Calculated properties

m-HfO2, substitutional vanadium on the Hf site, charge 0, spin 1/2, about C1 symmetry, nucleus: O with 1 V at 1.84 Å and 2 Hf at 2.14 to 2.18 Å, 1.84 Å from the atom with the most spin by r2SCAN on HSE06 geometries => ¹⁷O quadrupole coupling constant -2.38 MHz, net spin within the atom's Voronoi cell -0.014 electrons
reaction Rh(EtCp)(chd)* + O* → Rh(cyclo[C(CHCH3)CHCHCHCH])(chd)* + OH* on Rh(100), chd: 1,3-cyclohexadiene by optB88-vdW//rev-vdW-DF2 (remark: the same calculation in rev-vdW-DF2 missed its lab check) => activation energy relative to the separately adsorbed reactants 0.86 eV
bare buckled-dimer Ge(100)-p(2×2) + Cl (12.5 nm⁻²), recoil ejection of Cl from the surface, single trajectory, topmost Cl bonded to 1 surface Ge atom and given 4.793 eV of kinetic energy along the outward normal, 1.28 nm² supercell, T = 0 K by r2SCAN molecular dynamics => sphere-integrated magnetic moment on the Cl after 10.25 fs 0.00 μ_B, sphere-integrated magnetic moment on the Cl after 22.34 fs 0.00 μ_B, sphere-integrated magnetic moment on the Cl after 36.59 fs 0.00 μ_B, sphere-integrated magnetic moment on the Cl after 53.71 fs 0.37 μ_B, sphere-integrated magnetic moment on the Cl after 73.73 fs 0.47 μ_B, sphere-integrated magnetic moment on the Cl after 100.05 fs 0.49 μ_B
NiAl (Pm-3m), tantalum atoms randomly occupying aluminum lattice sites, defect site fraction 2.8/100 overall, 6% on Al sites, spin-polarized with FM initial guess by DFT (PBEsol) => rough proportion of the projected density of states (PDOS) at the Fermi energy due to nickel 85 %, rough proportion of the projected density of states (PDOS) at the Fermi energy due to aluminum 8 %, rough proportion of the projected density of states (PDOS) at the Fermi energy due to tantalum 8 %
scission by aqueous OH⁻ of the Zr–N bond in a Zr(OH)3-NHZr(OH)3 cluster modeling the oxidized surface of zirconium nitride, 1 M etchant, +3 explicit H2O, hydrolytic cleavage by r2SCAN-D4/SMD//B3LYP-D4 (remark: this method missed its lab check; the metal has fewer neighbors than in many solids, so may react far more easily than its film; the metal may hold too few waters; ωB97M-V's barriers on metals are below measured ones; forms with a further bridge, which can be much lower, were left out) => maximum Gibbs energy rise from the reactants or any minimum to a later transition state at 25 °C 49.8 kJ mol⁻¹, decadic logarithm of the Eyring–Polanyi rate per bond in s⁻¹ at 25 °C with etchant at 1 mol dm⁻³ 4.1
exchange reaction SnH3(CH3)(g) + BH3(g) → SnH4(g) + BH2CH3(g) by transition-state theory with Eckart tunneling on ωB97M-V//ωB97X-D3(BJ) (remark: not checked against measurements) => log10 k at 100 °C (high-pressure limit, k in cm³ molecule⁻¹ s⁻¹) -18.8, log10 k at 200 °C (high-pressure limit, k in cm³ molecule⁻¹ s⁻¹) -17.6, log10 k at 300 °C (high-pressure limit, k in cm³ molecule⁻¹ s⁻¹) -16.8, log10 k at 400 °C (high-pressure limit, k in cm³ molecule⁻¹ s⁻¹) -16.2
rhombohedral LaAlO3 (R-3c), Zn on Al's site, in its lowest form at each charge by DD-r2SCAN (remark: rough, as the host's stress is far from linear; not checked against measurements) => P_min (q = -1, EF at VBM), lowest principal value of the elastic dipole tensor Pij (P > 0 for expansion) 11.1 eV, middle of the three eigenvalues of the elastic dipole P, charge state q = -1, Fermi level pinned at the VBM, P > 0 for expansion 12.8 eV, highest principal component of the elastic dipole tensor, P_max (charge state -1, Fermi level at the valence band maximum, positive for expansion of the host) 12.8 eV
amorphous mixed oxide of indium, gallium and zinc in the atomic proportions 3:1:1, Zn atom (bonded to 4 O; 3.46 Å from the defect) at an O vacancy (charge 0; the missing O was bonded to 2 In and 1 Ga; nearest metals In at 1.6 Å, Ga at 1.7 Å, In at 2.2 Å, In at 3.1 Å and Zn at 3.5 Å) by LAK on r2SCAN geometries (remark: such values missed their lab check; a learned potential made the glass) => C_Q(⁶⁷Zn) 23.2 MHz
pristine platinum (111) substrate, F atom (in F5W; bonded to W; F-W 1.87 Å) of the adsorbed product of the step WF6 → WF5* + F*, adsorbed at a surface density of 0.94 × 10¹⁴ per cm² by r2SCAN on r2SCAN+rVV10 geometries (remark: the program warned about the relaxation's electronic state; the product may have lower forms) => atoms-in-molecules (AIM) charge on F in the ground state -0.56 e
Ni at the symmetric tilt GB in hcp Ru with boundary plane (10-13) and tilt axis [1-210], solute coverage 1.5 atoms/nm² by RPBE (remark: the same calculation in r2SCAN missed its lab check) => segregation energy at the most favorable segregation site, referenced to the lowest-energy bulk Ru site (negative means segregation is favorable) -0.41 eV
an O vacancy near the interface of orthorhombic HfO2(100) on amorphous SiO2, 3.0 Å into the orthorhombic HfO2 from interface 1, at a site bonded to 4 Hf by HSE06 hybrid DFT (remark: one site in one model; this method missed its lab check; includes rebonding) => vertical trap level above EV of orthorhombic HfO2 for charge +2 to +1 5.38 eV, Franck-Condon shift in the final state of the +2 → +1 charge transition 1.32 eV, vertical trap level above EV of orthorhombic HfO2 for charge +1 to +2 2.62 eV, Franck-Condon shift in the final state of the +1 → +2 charge transition 1.44 eV, ΔQ (+2/+1) 8.3 amu^½ Å
AuAl (P2_1/m), rearranged defect that started as N on the Au site, started at Au 2e, first neighbor Al at 2.59 Å, monoclinic angle 92° by r2SCAN meta-GGA (remark: a host atom left its site as it relaxed) => ΔV_rel, 240-site supercell -3.2 Å3, minimum interatomic distance between the defect atom and Al 1.86 Å, displacement of the N defect atom from its original site 1.25 Å, Q_Bader(N), defect atom -2.54 e
Mo3Al (Pm-3n), substitutional Nb on the Al site (Nb_Al), rich limits from the elemental reference phases or the onset of spontaneous vacancy formation, neglecting secondary compound phases by PBEsol on r2SCAN geometries (remark: not checked against measurements) => Nb impurity formation energy in the Mo-rich limit, referenced to bulk Nb 0.71 eV, Nb impurity formation energy in the Al-rich limit, referenced to bulk Nb 1.67 eV
O vacancy in amorphous In2O3 (in cells of 150 atoms), mean across sites by HISS (remark: a learned potential made the glass; not checked against measurements; leaves out sites that trap nothing, so probably too deep for the whole film; some of its traps are shallow in r2SCAN, and may ionise in a larger cell) => trap depth Ec − Et (2+/0) -0.68 eV, Ec − E(+2/0), both charge states taken after any downhill hop -0.82 eV
NH2O⁻ attack on a GeH(OH)2-SiH3 cluster representing SiGe with Ge–Si bond rupture in aqueous medium, 3 extra explicit H2O, [etchant] = 1 M, associative pathway by ωB97M-V/C-PCM//B3LYP-D4 (remark: this method missed its lab check) => Gibbs energy ΔG of the post-reactive complex relative to the reactants at infinite separation (25 °C) -27.5 kJ mol⁻¹
a-In-Zn-O (cation ratio In:Zn = 1:1), O atom (bonded to 2 In and 1 Zn; 1.81 Å from the defect) at interstitial H (charge +1; as a hydroxyl; nearest metals In at 2.6 Å, In at 2.7 Å, In at 2.8 Å, Zn at 3.0 Å and In at 3.1 Å) by LAK on r2SCAN geometries (remark: such values missed their lab check; a learned potential made the glass) => ¹⁷O quadrupole coupling C_Q (eQV_zz/h) 3.64 MHz